Calculated properties

We ran HSE on a BaNbRhAs2(100) slab (I-4m2) (film 12.2 angstroms in thickness) and found that its electronic DOS in a window of about ±0.2 eV centered on the Fermi energy is 0.389 states/eV per atom.
When La3Ni2N3P2 (I4/mmm) is calculated with r²SCAN, the unit-cell parameter a is 3.804 Å, the c-axis length is 21.40 Å, the density is 6.845 g/cm3, the mean nearest-neighbour distance is 2.170 Å and the mean nearest-neighbor distance dNN(P) is 1.709 Å.
We ran r²SCAN on a neutral vacancy on the arsenic sublattice (V_As) in InAl3P3As (Cm) (cell size N_atoms = 48) and found that its total magnetization of the cell is 1 μ_B and its highest spin magnetic moment among all atomic sites is 0.093 μ_B.
When Mg5Zn4 (I4/mmm) is calculated with r2SCAN+D3(BJ)-ATM, the calculated energy band gap is 0.0 eV.
When a phosphorus atom occupying a nitrogen lattice site (P_N) (next to 6 Zr) in HfZr3N4 (P4/mmm) (site fraction 1/16) is calculated with HSE, the electronic DOS in a window of about ±0.4 eV centered on the Fermi energy is 0.289 states/eV per atom.
We ran r²SCAN on MgZrPdAg (F-43m) and found that its unit-cell parameter a is 6.619 Å, its density is 7.555 g/cm3, its mean nearest-neighbour distance is 2.866 Å and its separation of the closest pair of atoms is 2.866 Å.
When a neutral yttrium self-interstitial (Y_i) in YAuO2 (R-3m) (cell size N_atoms = 28) is calculated with mTASK, the calculated occupied-unoccupied gap is 0.000 eV.
When a Mn6CN2(11-20) slab (P-31m) (film 4.7 angstroms in thickness) is calculated with r²SCAN, the calculated energy band gap is 0.0 eV.